diamond cubic Si, substitutional Sn atom neighboring a substitutional Te atom, +1 charge state, S = 1/2, near-C3v symmetry / r²SCAN on HSE06 geometries (remark: probably depends on the cell's size) / net spin on all the Si atoms: 0.95 electrons / net spin on all the Sn atoms: 0.04 electrons / net spin on all the Te atoms: 0.01 electrons